Calculated properties

Within DFT-LDA, Pb substituting for Ag in Ti2Ag in I4/mmm (1 in 9) (remark: doubtful: it includes the strain energy of another functional's geometry) is found to have a substitution energy of 0.14 eV.
Li₇TaO₆ in R3, no. 146 was studied in WC, where its calculated widest gap near the Fermi level equals 4.493 eV and its calculated gap between filled and empty levels equals 4.493 eV.